Simulation summary

* HfZrPt₁₂Ag₂ [I4/mmm]: LDA (VWN) (remark: doubtful: it includes the strain energy of another functional's geometry) mixing energy relative to HfPt₆Ag and ZrPt₆Ag in the Cmmm structure 0.066 meV/atom